DFT results

DFT-PBEsol gives monoclinic sodium hydroxide (#11) ((010) biaxial strain, ε∥ = +2.25%, ε⊥ = 0) (remark: doubtful) a hole effective mass (harmonic mean over directions) of 1.306 m0.

PBE+D3(BJ) predicts that trigonal ordered MoS0.5Se1.5 (#156) (+3.6% [0001] uniaxial strain) has a hole effective mass (harmonic mean over directions) of 1.546 m0, a strain energy Es of 3.605 meV per atom and a uniaxial normal stress (compression negative) of 1.729 GPa.

DFT-PBE gives rhombohedral KLiO8I2 (#166) (at a pressure of 5 GPa) (remark: doubtful) a hole effective mass (harmonic mean over directions) of 1.915 m0.

DFT-r2SCAN predicts that rhombohedral zinc silicon nitride (#166) (applied [0001]–[11-20] shear of +3.6%) has a hole effective mass (harmonic mean over directions) of 0.654 m0, a strain energy Es of 2.392 meV per atom and a shear stress of 2.482 GPa.

DFT-PBE gives rhombohedral barium hexafluorostannate (#148) (remark: doubtful) a hole effective mass (harmonic mean over directions) of 6.782 m0.

DFT-r2SCAN predicts that trigonal Pb4Nb2O9 (#164) (at a pressure of 8 GPa) has a hole effective mass (harmonic mean over directions) of 1.660 m0.

DFT-PBE predicts that rhombohedral AgBiSeTe (#160) has a hole effective mass (harmonic mean over directions) of 0.259 m0.

GFN1-xTB (tight binding) gives GeSi2N4 (Pm) (+1% uniaxial strain along [100]) a hole effective mass (harmonic mean over directions) of 2.023 m0, a strain energy Es of 0.699 meV per atom and a uniaxial normal stress (compression negative) of 1.923 GPa.